DFT results

Crystal & Symmetry & System & Method & Result \\
\hline
zinc-blende AlP & - & -0.5% biaxial strain parallel to (110) & DFT (r2SCAN) & energy relative to the unstrained cell 0.616 meV/atom; mean in-plane stress, positive in tension -0.963 GPa \\
Pb$_{3}$S$_{4}$Sr & No. 166 & -0.5% uniaxial deformation along [1$\bar{1}$00] & Hartree-Fock+SOC & energy relative to the unstrained cell 0.161 meV/atom; uniaxial stress, positive in tension -0.352 GPa \\
MgHg5Se4Te2 & P3m1 & +2% biaxial strain in the (0001) plane & SG4 & energy relative to the unstrained cell 5.624 meV/atom; mean in-plane stress, positive in tension 1.476 GPa \\
wurtzite CdTe & - & +1% strain along [0001], no Poisson relaxation & SCAN & energy relative to the unstrained cell 0.683 meV/atom; uniaxial stress, positive in tension 0.765 GPa \\
rhombohedral Ca$_{3}$O$_{5}$Si & - & +1% strain along [0001], no Poisson relaxation & PET-MAD-S 1.6+D3(BJ) (machine-learned potential) & energy relative to the unstrained cell 0.741 meV/atom; uniaxial stress, positive in tension 1.720 GPa \\
CdHg4SeTe4 & R3m & +4.5% biaxial strain in the (11-20) plane & DFT (LDA) & energy relative to the unstrained cell 30.17 meV/atom; mean in-plane stress, positive in tension 3.299 GPa \\
HgIn$_{4}$SSb$_{4}$ & No. 160 & +2% strain along [1$\bar{1}$00], no Poisson relaxation & CHGNet 0.3.0 (machine-learned potential) & energy relative to the unstrained cell 1.593 meV/atom; uniaxial stress, positive in tension 0.748 GPa \\
Al$_{2}$Ru & No. 139 & -2.25% uniaxial deformation along [110] & DFT (r2SCAN) & energy relative to the unstrained cell 6.967 meV/atom; uniaxial stress, positive in tension -7.401 GPa \\
Al$_{4}$AsP$_{3}$ & No. 121 & -1.2% uniaxial deformation along [001] & DFT (r2SCAN) & energy relative to the unstrained cell 0.851 meV/atom; uniaxial stress, positive in tension -1.059 GPa \\
Mg2NF & I41/amd & -1% biaxial strain in the (110) plane & DFT (PBEsol) & energy relative to the unstrained cell 1.951 meV/atom; mean in-plane stress, positive in tension -2.554 GPa \\
Cu2ZnSnS4 & I-42m & +1.5% uniaxial strain along [100] & PET-OMat-S (machine-learned potential) & energy relative to the unstrained cell 0.714 meV/atom; uniaxial stress, positive in tension 0.753 GPa \\
CdF$_{4}$Rb$_{2}$ & No. 139 & +1.6% biaxial strain parallel to (001) & DFT (PBEsol) & energy relative to the unstrained cell 2.231 meV/atom; mean in-plane stress, positive in tension 1.120 GPa \\
YCuSnSe2S & Cc & -1.2% biaxial strain in the (100) plane & r²SCAN+rVV10 & energy relative to the unstrained cell 2.135 meV/atom; mean in-plane stress, positive in tension -1.245 GPa \\
BiK$_{2}$Na & No. 194 & -3% biaxial strain parallel to (0001) & DFT (r2SCAN) & energy relative to the unstrained cell 8.716 meV/atom; mean in-plane stress, positive in tension -1.240 GPa \\
Mo3WO12 & Cm & +1.2% biaxial strain in the (001) plane & vdW-DF & energy relative to the unstrained cell 1.246 meV/atom; mean in-plane stress, positive in tension 1.246 GPa \\
In$_{3}$N$_{7}$Sc$_{4}$ & No. 160 & -4.5% uniaxial deformation along [0001] & BEEF-vdW & energy relative to the unstrained cell 25.21 meV/atom; uniaxial stress, positive in tension -14.26 GPa \\